HSE03 gives Sb substituting for Ge (Sb_Ge) (site 4 of 5) in monoclinic Ge₅Si₃C₆ (space group Cm) (1 in 15) a D(E) averaged from about 0.4 eV below to about 0.4 eV above EF of 0.126 states/eV per atom.

TM predicts that Sc substituting for Ta (Sc_Ta) (site 1 of 3) in monoclinic Ta₆MoC₇ (space group C2/m) (1 in 18) has a D(E) averaged from about 0.4 eV below to about 0.4 eV above EF of 0.332 states/eV per atom.

MS-B86bl gives triclinic Sr₂In₄O₇N (space group P1) (far pair) a net spin magnetisation per cell of 2 μB and a largest single-site spin moment (m_max) of 0.543 μB.

r2SCAN gives Ga substituting for Al (Ga_Al) (site 2 of 7) in rhombohedral InAl₇As₈ (space group R3m) (1 in 21) a substitutional energy of 0.4 eV.

r²SCAN+rVV10 predicts that orthorhombic Nb₂NiSi₂ (space group Immm) has a D(E) averaged from about 0.4 eV below to about 0.4 eV above EF of 0.314 states/eV per atom.

SCAN gives monoclinic CdSnO₃ (space group P2₁/m) an effective mass of electrons of 0.22 m_e.

PBEsol predicts that Mn substituting for Fe (Mn_Fe) (8-fold site) in tetragonal Fe₆SnSi (space group P4/mmm) (1 in 24) has a unit-cell edge length a of 3.973 Å, a c of 5.943 Å, a mean distance between the dopant and its 8 nearest neighbours of 2.407 Å and a per-atom volume change ΔV/V0 of -0.166 %.

r2SCAN gives As substituting for Zn (As_Zn) in stannite Cu₂ZnSiTe₄ (space group I4̄2m) (1 in 4) a substitutional energy of 2.5 eV.

LDA predicts that a neutral P vacancy (site 2 of 2) in Sc6P3As2Sb (space group C2/m) (36-atom cell) has a D(E) averaged from about 0.4 eV below to about 0.4 eV above EF of 0.268 states/eV per atom.

r²SCAN+SOC predicts that Zn substituting for Si (Zn_Si) (3-fold site) in trigonal Yb₃Si₅ (space group P31m) (1 in 15) has a D(E) averaged from about 0.4 eV below to about 0.4 eV above EF of 3.491 states/eV per atom.

BEEF-vdW predicts that tetragonal SrMgAgSn₂ (space group I4̄m2) (remark: doubtful: it includes the strain energy of another functional's geometry) has an E_f of -0.4 eV/atom.

r²SCAN+rVV10 predicts that the (010) surface of Ni2GaS3 (space group Cc) (10.8 Å film) has a D(E) averaged from about 0.2 eV below to about 0.2 eV above EF of 0.698 states/eV per atom.

r2SCAN gives monoclinic Ag₄Hg₂Sn₂Se₇S (space group Pm) a ΔH_mix relative to Ag₂HgSnSe₄ (Pmn21) and Ag₂HgSnS₄ (Pmn21) of 0.117 meV per atom.

LDA gives orthorhombic FeCoNi₃ (space group Cmcm) a magnetic moment per atom of 1.2 μB/atom.

MACE-MPA-0+D3(BJ) (machine-learned potential) predicts that the (001) surface of pyrite-type GeN2 (space group Pa-3) (4.7 Å film) has a specific surface energy of 1.1 J/m².

HSE06 predicts that tetragonal YRh₂Zn₄ (space group P4₂/mnm) has a D(E) averaged from about 0.4 eV below to about 0.4 eV above EF of 0.350 states/eV per atom.